Simulation summary

Crystal & System & Functional & Remark & Log10 of the uptake rate on Cu(111) over that on HfO2 (150 °C) & Log10 of the uptake rate on Cu(111) over that on HfO2 (250 °C) & Log10 of the uptake rate on Cu(111) over that on HfO2 (350 °C) \\
\hline
bare Cu(111) vs. a-HfO$_{2}$ (6.7 OH/nm²) & initial uptake of (cyclopentadienyl)tris(dimethylamido)hafnium after the inhibitor diethyl sulfide (100 Pa; a layer with a one-molecule gap in each cell wherever it stays), precursor at 10 Pa & transition-state theory on rev-vdW-DF2//r²SCAN+rVV10 (no better than guessing on published processes) & this method missed its lab check on sticking probabilities; first steps on ideal surfaces, not a film's selectivity; one patch of a glass that a learned potential made; this approach missed its lab check on selectivity; uptake on Cu(111) is rough & -1.6 & -2.5 & -2.8 \\